DFT results

[PBE+rVV10L] AlB2Sb3 (space group Fmm2) (remark: doubtful: it includes the strain energy of another functional's geometry): energy of formation = 0.82 eV per atom
[PET-OMat-S (machine-learned potential)] In2NP (space group Pmn21): energy of formation = 0.02 eV per atom
[PBE] KFe6Au4 (space group Fddd): energy of formation = 0.29 eV per atom
[WC] Cs2RbBiH6 (space group Fm-3m) (remark: doubtful: it includes the strain energy of another functional's geometry): energy of formation = -0.13 eV per atom
[r2SCAN] Y4AlGaN6 (space group Cm): energy of formation = -1.46 eV per atom
[LDA] AlVC2 (space group P63mc): energy of formation = 0.17 eV per atom
[PBE] Fe2ZnB2 (space group Cmmm): energy of formation = -0.23 eV per atom
[PET-OMat-S (machine-learned potential)] Zn4Hg2SeSTe4 (space group C2): energy of formation = -0.39 eV per atom
[PBE] Ag3Cu3SnSb (space group Pmm2): energy of formation = 0.08 eV per atom
[SCAN] CdZn4S5 (space group R3m) (remark: doubtful: it includes the strain energy of another functional's geometry): energy of formation = -0.90 eV per atom
[PBE] HfVSiGe (space group Pmm2): energy of formation = -0.25 eV per atom
[PBEsol] Ge11Si (space group Cm) (remark: doubtful: it includes the strain energy of another functional's geometry): energy of formation = 0.01 eV per atom
[SevenNet-0 (machine-learned potential)] Zr3Cu4Pb2 (space group P-62m): energy of formation = -0.06 eV per atom
[rSCAN] Sn2GeC (space group P3m1) (remark: doubtful: it includes the strain energy of another functional's geometry): energy of formation = 0.66 eV per atom
[r2SCAN] Ca2ScTaO6 (space group I4/m) (remark: doubtful: it includes the strain energy of another functional's geometry): energy of formation = -3.45 eV per atom
[rSCAN] Nb2S5 (space group Pbam) (remark: doubtful: it includes the strain energy of another functional's geometry): energy of formation = -0.75 eV per atom
[PBE] Zr3RhCo2Tl3 (space group P-62c): energy of formation = -0.14 eV per atom
[vdW-DF-C09] SrHfPt2 (space group Amm2): energy of formation = -0.74 eV per atom
[PBE] HgZnTe2 (space group P3m1): energy of formation = -0.30 eV per atom
[LDA] WS3 (space group P-421m) (remark: doubtful: it includes the strain energy of another functional's geometry): energy of formation = -0.22 eV per atom
[LDA] Hg3Se2Te (space group P3m1) (remark: doubtful: it includes the strain energy of another functional's geometry): energy of formation = -0.17 eV per atom
[PBE] TaTiSiGe (space group Pm) (remark: doubtful: it includes the strain energy of another functional's geometry): energy of formation = -0.42 eV per atom
[PET-OMat-S (machine-learned potential)] YGa2N3 (space group P3m1): energy of formation = -0.69 eV per atom
[PBE] RbOs2S6 (space group Fd-3m): energy of formation = -0.08 eV per atom